[vdW-DF2] Sn2Si4C3Ge3 (space group Pm), neutral Si vacancy defect (Vac_Si) (site 3 of 4), 24-site supercell: electronic density of states near the Fermi level (within about 0.4 eV) = 0.251 states/eV per atom
[DFT-PBEsol] Mo2IrNiGe2 (space group P-4m2): formation energy from the elements = -0.09 eV/atom
[DFT (r2SCAN)] ScHf4Zn5 (space group P4/mmm), (110) surface, 9.2 Å film: electronic density of states near the Fermi level (within about 0.2 eV) = 0.798 states/eV per atom
[DFT-PBEsol] wurtzite CdO (space group P63mc), (11-20) surface, 3.6 Å film: electron affinity = 4.80 eV
[DFT-PBEsol] Nb4Cr4CN3 (space group Amm2), O replacing N (O_N) (site 2 of 2), 1 of 6 replaced: substitutional energy = -1.33 eV
[PBEsol+DMFT] YFe4Sn6, (001) slab, roughly 9 angstroms thick, using the ordered phase's crystallographic axes: largest persistent d-electron local moment in the paramagnet = 1.510 Bohr magnetons, largest instantaneous d-shell magnetic moment = 2.148 Bohr magnetons
[DFT-PBEsol] Hg3SSe2 (space group Cc): volume per atom = 27.8 Å³/atom
[hybrid DFT (HSE06)] La5CS4 (space group I4/m), (110) face, 12.9-Å-thick slab: calculated band-gap energy = 0.00 eV